Calculated properties

We ran r²SCAN + T-matrix on V on Sn's site in rutile SnO2 (P42/mnm) (charge +1) (remark: not checked against measurements; the defect's scattering is probably a little low; a charged defect's resonance can depend on the cell's size; the change in the bonds probably reaches beyond the atoms calculated) and found that its lowest resonant phonon-scattering frequency (sharp or broad, from the scattering phase shifts) is 2.2 THz.
We ran PBEsol ΔSCF on r²SCAN+rVV10 geometries on an O atom (in CoHO2; bonded to H and O) of the adsorbed product of the step O-Co(C5H5)* + H2O2 → O-Co(OOH)* + CpH (earlier: CoCp2 binds at O-H and loses Cp as CpH) on α-cristobalite SiO2(101) with 4.9 single silanols per nm² (coverage 0.61 per nm²) (remark: its lab check passed, but had no case like this; the product may have lower forms) and found that its core-level O 1s binding energy (from the vacuum level of the adsorbate-free surface, calibrated to one measured line) is 538.29 eV and its core-level O 1s binding-energy shift (relative to the substrate's own line) is 0.35 eV.
We ran ωB97M-V/SMD//B3LYP-D4 on Ge-O bond breaking by F⁻(aq) in GeO modeled as a Ge(OH)-OGeOH cluster (associative attack at 1 molar etchant, with 3 more water molecules included explicitly) (remark: this method missed its lab check) and found that its electronic energy of the fourth transition state relative to the separated reactants (Ge-F forms and Ge-O breaks) is -32.7 kJ/mol and its electronic energy of the product complex relative to the separated reactants is -90.9 kJ/mol.
We ran r²SCAN + harmonic transition-state theory on an As dangling bond with one As, one Ga and one In back-bond near the Al2O3/As-terminated In0.5Ga0.5As(001) interface (1.3 Å into the In0.5Ga0.5As from interface 1, the upper As-terminated (001) face of In0.5Ga0.5As against Al2O3, total charge 0, reaction: among the atoms of As-H + HCl, a step that breaks As-H and As-H and forms H-H) (remark: one path at one site in one model; a more direct path may be much lower; only H's modes are counted, with one too many at the saddle; no tunnelling; not checked against measurements) and found that its kinetic isotope effect on the forward rate, hydrogen over deuterium (at 125 °C) is 1.4, its kinetic isotope effect on the forward rate, hydrogen over deuterium (at 400 °C) is 1.2, its kinetic isotope effect on the reverse rate, hydrogen over deuterium (at 125 °C) is 1.6 and its kinetic isotope effect on the reverse rate, hydrogen over deuterium (at 400 °C) is 1.5.
When Al-doped polar orthorhombic ZrO2 (Pca2₁) with Al on 6.25% of cation sites, compensating vacancies on 1.56% of O sites, and the dopants filling adjacent cation planes normal to b in turn (zero stress, Zr30Al2O63 supercell, lowest-energy unconstrained polarization switching path found for 32 formula units) is calculated with r²SCAN+rVV10, the volume per cation site (at the transition state) is 33.78 Å³ and the calculated band gap (at the transition state) is 4.35 eV.
When gaseous CuMe (name: methylcopper) is calculated with G0W0@ωB97X-D3(BJ)//ωB97X-D3(BJ) (remark: not checked against measurements), the binding energy of occupied level 1 (counted from the highest, with levels of like energy grouped) is 8.5 eV, the binding energy of occupied level 2 (counted from the highest, with levels of like energy grouped) is 9.9 eV, the binding energy of occupied level 3 (counted from the highest, with levels of like energy grouped) is 10.7 eV, the binding energy of occupied level 4 (counted from the highest, with levels of like energy grouped) is 13.4 eV and the binding energy of occupied level 5 (counted from the highest, with levels of like energy grouped) is 21.2 eV.
When the gas-phase dissociative electron attachment e⁻ + LaEt2(OH) → LaEt(OH) + C2H5⁻ is calculated with r²SCAN-D4//ωB97X-D3(BJ) (remark: not checked against measurements), the thermochemical threshold energy at 0 K is 2.72 eV.
When SiH3SiHSiH3 adsorbed on Si-terminated NiSi2(111) precovered with 15.6 Ni per nm² (surface cell area 1.15 nm²) is calculated with rev-vdW-DF2 (remark: the surface itself rearranges; an adsorbate has partly split; an adsorbed state may be short-lived), the net Bader charge on the adsorbate is 0.39 e, the work function change on adsorption is -0.31 eV and the highest harmonic wavenumber of the adsorbate is 2174 cm-1.
We ran HSE06-D3(BJ) on r²SCAN+rVV10 geometries on monolayer PtSSe on monolayer HfS2, S-Pt-Se from the bottom, in the stacking halfway between AbC AcB and AbC BaC (stacking notation starts at the bottom, capitals mark anions, common in-plane lattice imposed on the layers) (remark: not checked against measurements; sensitive to the layer spacing, which this method didn't relax) and found that its energy relative to AbC AcB stacking is 28.20 meV per unit cell.
When C on Al's site next to a vacancy of Al in alpha-Al2O3 (R-3c) (in its lowest form at each charge) is calculated with DD-r²SCAN (remark: the supercell may bias an open shell's anisotropy; not checked against measurements), the lowest principal value of the elastic dipole (positive if it expands the crystal) (charge -1, Fermi level at the valence band top) is 3.3 eV, the middle principal value of the elastic dipole (positive if it expands the crystal) (charge -1, Fermi level at the valence band top) is 8.5 eV and the highest principal value of the elastic dipole (positive if it expands the crystal) (charge -1, Fermi level at the valence band top) is 14.3 eV.
When CH3CH(CH3)N* → CH3C(CH3)N* + H* on Al/Cu-terminated η2-CuAl(001) (axes b < c < a) is calculated with rev-vdW-DF2 (remark: not checked against measurements), the reaction energy (each species adsorbed separately) is -0.22 eV.
We ran hybrid DFT (HSE06) on N-site Se in β-silicon nitride (charge -2, spin 1/2, on the N site with 3 Si at a mean 1.74 Å, about C1 symmetry, nucleus: N with 3 Si at 1.71 to 1.79 Å, 1.79 Å from the atom with the most spin) (remark: this charge is never the stable one) and found that its principal ¹⁴N hyperfine value (smallest in size) is 38.7 MHz, its principal ¹⁴N hyperfine value (middle in size) is 39.3 MHz, its principal ¹⁴N hyperfine value (largest in size) is 47.9 MHz and its core-polarization part of the isotropic ¹⁴N hyperfine coupling is -1.92 MHz.
When In-site Os in bixbyite indium oxide (#206) (charge +3, spin 1, on the In site with 6 O at a mean 2.19 Å, about C2 symmetry, nucleus: In with 6 O at 2.10 to 2.38 Å, 3.92 Å from the atom with the most spin, mean of 2 alike) is calculated with PBEsol on HSE06 geometries (remark: the isotropic part lacks core polarization), the isotropic ¹¹⁵In hyperfine coupling a is 6.10 MHz and the axial ¹¹⁵In hyperfine coupling b (A∥ = a + 2b) is 0.51 MHz.
We ran r²SCAN with HSE06 band edges on Ga-site Hf in ordered Ga0.875Al0.125As (#216) (ordered alloy, Wyckoff 24g, coordinated by 4 As at an average 2.46 Å, chemical potentials set to the elemental phases (all Δμ = 0)) (remark: not checked against measurements) and found that its formation energy with Fermi level in mid gap is 0.57 eV and its most stable charge with Fermi level in mid gap is 1 e.
When a surface Rh atom (bonded to 9 Rh, and to C of the adsorbate; 0.1 Å above the adsorbate-free surface's top heavy atom; one of 2 alike) beside intact adsorbed CpH on bare Rh(111) (coverage 1.01 per nm²) is calculated with RPBE ΔSCF on r²SCAN+rVV10 geometries (remark: its lab check passed, but had no case like this), the core-level Rh 3d5/2 binding energy (from the Fermi level, calibrated to one measured line) is 306.91 eV and the core-level Rh 3d5/2 binding-energy shift (relative to the substrate's own line) is -0.31 eV.
When the reaction Si-O + H2 → Si-H + H-O of one molecule with one Si-O bond in amorphous-phase Zn2SiO4 (local environment of one typical 1.61 Å bond: 4 O around the attacked Si, 1 Si and 2 Zn around the leaving O, whose remaining bonds make 118° and 148° with that bond) is calculated with PBE0-D3(BJ) on r²SCAN+rVV10 geometries (remark: a learned potential made the glass; reducing the cations instead may be far more favourable; the highest of 2 saddles; the attacked bond doesn't fully break; a higher saddle may lie on the way), the calculated gap of the cell at Γ (at the transition state) is 4.50 eV.
We ran LAK ΔSCF on r²SCAN geometries on an O atom (neighbours Ga at 1.85 Å (which has 4 O), Zn at 1.90 Å (4 O), Ga at 1.94 Å (3 O); 3.09 Å from the defect) at an O vacancy holding one H (charge -1; as H on metal; the missing O was bonded to 1 Ga and 2 Zn; nearest metals Zn at 1.6 Å, Ga at 1.7 Å, Zn at 2.1 Å, Zn at 3.2 Å and Ga at 3.3 Å) in amorphous InGaZnO_x (In/Ga/Zn molar ratio 1/1/2) (remark: not checked against measurements; a learned potential made the glass; it may ionize in a larger cell; metals trap two of the electrons, and in HSE06 such forms are almost never as stable as charge +1; without the cell's charged background, about 0.2 eV higher per unit of positive charge) and found that its core-level O 1s binding-energy shift (relative to its element's mean in the defect-free film) is -0.19 eV.
We ran DFT (r2SCAN) on rutile GeO2 (P42/mnm) with Nb at 6.25% of the Ge positions and a dopant density of 2.2 × 10²¹ /cm³ (periodically doped with neutral impurities, r2SCAN cell parameters from before doping, excluding SOC) (remark: not checked against measurements) and found that its shift of the valence band edge on doping (aligned at the host's cores) is -0.034 eV, its spectral weight kept by the valence band edge is 99 %, its share of the valence band edge on Nb is 0.1 %, its spin splitting of the valence band edge (minority minus majority) is -0.002 eV, its shift of the conduction band edge on doping (aligned at the host's cores) is 0.299 eV and its spectral weight kept by the conduction band edge is 89 %.
We ran RPBE at r²SCAN's lattice on In on Ga's site next to Si on Ga's site in wurtzite GaN (P63mc) (charge +1, C1 symmetry, local vibrational mode: the highest of 7, mainly a stretch of N-Si) and found that its harmonic wavenumber is 806 cm-1.
We ran PBEsol with a finer k-mesh on r²SCAN+rVV10 geometries on a wurtzite-phase AlN(0001) layer between two platinum (111) contacts held at the same potential (8 cation planes thick, fcc Pt strained to fit the film, abrupt single-domain model, with 2/3 N added for each outermost cation at its top interface, polarized away from the top interface) (remark: the same calculation in HSE06 missed its lab check; an electrode reconstructed) and found that its electron barrier (interface that the polarization points away from) is 3.29 eV, its electron barrier (interface that the polarization points toward) is 3.02 eV, its hole barrier (interface that the polarization points away from) is 0.92 eV and its hole barrier (interface that the polarization points toward) is 1.19 eV.
When the reaction Se-Se + HF → Se-F + H-Se of one molecule with one Se-Se bond in amorphous-phase As2Se3 (reacting bond 2.35 Å long, chosen for a low transition-state energy, attacked atom Se bonded to 1 Se and 1 As, leaving atom Se bonded to 1 Se and 1 As, angle 92° to the bond) is calculated with r²SCAN on r²SCAN+rVV10 geometries (remark: barely checked against measurements; a learned potential made the glass; other bonds change too; probably about 0.2 eV too low, to judge by coupled cluster on molecules; the highest of 2 saddles; the attacked bond doesn't fully break; a higher saddle may lie on the way), the transition-state energy (relative to the free gas and the empty glass) is 1.63 eV and the activation barrier (from the molecule's lowest state beside the bond) is 1.93 eV.
We ran transition-state theory with Eckart tunneling on ωB97M-V//ωB97X-D3(BJ) on the gas-phase ligand transfer Hf(N(CH3)2)4 + SiCl4 -> Hf(N(CH3)2)3Cl + SiCl3N(CH3)2 (remark: not checked against measurements; a far lower saddle may exist; overstated, as the saddle lies below the reactants) and found that its log10 of the reaction probability per collision (100 °C, high-pressure limit) is -0.9, its log10 of the reaction probability per collision (200 °C, high-pressure limit) is -2.3, its log10 of the reaction probability per collision (300 °C, high-pressure limit) is -3.2 and its log10 of the reaction probability per collision (400 °C, high-pressure limit) is -3.8.
We ran DFT (r2SCAN) on C on Ge's site next to N on Ge's site in diamond-cubic Ge (Fd-3m) (at the measured lattice, charge 0, C3v symmetry, local vibrational mode: the 2nd highest of 3, 2-fold degenerate) (remark: the cell may be too small) and found that its harmonic wavenumber is 558 cm-1, its harmonic wavenumber (64-site cell, one k-point) is 567 cm-1 and its harmonic wavenumber (¹⁵N in place of ¹⁴N at the defect's N) is 540 cm-1.
We ran DFT (r2SCAN) on a V_O defect in the vicinity of the polar-face 4H-SiC/nitrided SiO2 interface (0.6 Å into the amorphous SiO2 from interface 2, the C face, (000-1), of 4H-SiC against nitrided SiO2, total charge 0, reaction: Si-C + H2O → Si-OH + H-C) (remark: one path at one site in one model; an end point may not be fully relaxed; may include a change elsewhere in the stack; the path dips below its start; not checked against measurements) and found that its forward barrier is 0.74 eV and its reaction energy (final less initial state) is -1.25 eV.
When the band of the torsion of OH bonded to Si (one mode per cell) at the reacting site before the step O-H* + O-MoO2Cl* → (O)2MoO2* + HCl (earlier: MoO2Cl2 binds at O-H and loses Cl as HCl) on Si(100)-(2×1) surface made up of H–Si–Si–OH dimers with all OH groups on one side of the row (cell area 1.2 nm²) is calculated with DFT (PBEsol) (remark: not checked against measurements; another conformer than in r2SCAN+rVV10; rough, from few k-points), the infrared intensity (per cell, summed over both in-plane directions) is 160 km/mol.
When the reaction CF3CO* → CCF3* + O* on Ir(111) precovered with 5.8 O per nm² (1.03 nm² cell) is calculated with RPBE//rev-vdW-DF2 (remark: not checked against measurements), the reaction energy (each species adsorbed separately) is 0.47 eV.
We ran DFT (r2SCAN) on Ti-site Ni in tetragonal strontium titanate (spin state with total moment 1 μB for defect charge -1 and 2 μB for defect charge -2) (remark: one charge is never the lowest (negative U); depends on the cell's size; may include a distortion of the host itself; such barriers missed their lab check, and real ones can be far lower) and found that its classical capture barrier from the configuration-coordinate curves (electron capture at charge -1) is 0.08 eV, its Marcus capture barrier (electron capture at charge -1) is 0.10 eV, its classical capture barrier from the configuration-coordinate curves (hole capture at charge -2) is 0.01 eV and its Marcus capture barrier (hole capture at charge -2) is 0.01 eV.
We ran rev-vdW-DF2 on CH3 adsorbed on the CO-precovered (3.4 nm⁻²), Co/Si-terminated CoSi(100) surface (surface cell area 1.17 nm²) (remark: this method missed its lab check on clean surfaces) and found that its adsorption energy (negative if bound) is -2.49 eV and its change in adsorption energy from the clean surface (positive if weaker) is -0.19 eV.
When an O atom (neighbours Ga at 1.84 Å (which has 4 O), In at 2.08 Å (5 O), In at 2.19 Å (5 O); 2.13 Å from the defect) at an O vacancy (charge +2; the missing O was bonded to 2 In and 1 Ga; nearest metals Ga at 2.0 Å, In at 2.3 Å, In at 2.6 Å, Ga at 2.9 Å and Ga at 3.7 Å) in a-In-Ga-O (cation ratio In:Ga = 2:1) is calculated with LAK ΔSCF on r²SCAN geometries (remark: not checked against measurements; a learned potential made the glass; without the cell's charged background, about 0.2 eV higher per unit of positive charge), the core-level O 1s binding-energy shift (relative to its element's mean in the defect-free film) is 0.37 eV.
We ran G0W0@ωB97X-D3(BJ)//ωB97X-D3(BJ) on gaseous Pt(CO)2(py) (name: dicarbonyl(pyridine)platinum) (remark: not checked against measurements) and found that its binding energy of occupied level 19 (counted from the highest, with levels of like energy grouped) is 18.5 eV, its binding energy of occupied level 20 (counted from the highest, with levels of like energy grouped) is 18.5 eV, its binding energy of occupied level 21 (counted from the highest, with levels of like energy grouped) is 21.3 eV, its binding energy of occupied level 22 (counted from the highest, with levels of like energy grouped) is 25.0 eV, its binding energy of occupied level 23 (counted from the highest, with levels of like energy grouped) is 26.0 eV and its binding energy of occupied level 24 (counted from the highest, with levels of like energy grouped) is 29.9 eV.
We ran HSE06 on r²SCAN geometries on an O atom (bonded to 2 In and 2 Zn; 3.81 Å from the defect) (the higher in coupling of 2 such) at interstitial H (charge -1; as a hydroxyl; nearest metals In at 2.6 Å, In at 2.7 Å, In at 3.2 Å, In at 3.2 Å and In at 3.4 Å) in amorphous In-Zn oxide (In:Zn = 1:1) (remark: such values missed their lab check; a learned potential made the glass; it may ionize in a larger cell; metals trap two of the electrons, and in HSE06 such forms are almost never as stable as charge +1) and found that its quadrupole coupling C_Q of ¹⁷O is 3.18 MHz.
We ran LAK on r²SCAN geometries on a Zn atom (bonded to 4 O and 1 H; to 4 O without the defect; 1.99 Å from the defect) at interstitial H (charge -1; as H on metal; nearest metals Zn at 1.6 Å, Zn at 2.0 Å, Zn at 3.2 Å, Ga at 3.2 Å and Zn at 3.5 Å) in amorphous Ga-Zn oxide (Ga:Zn = 1:1) (remark: such values missed their lab check; a learned potential made the glass; usually not the lowest form at this charge) and found that its quadrupole coupling C_Q of ⁶⁷Zn is 25.6 MHz.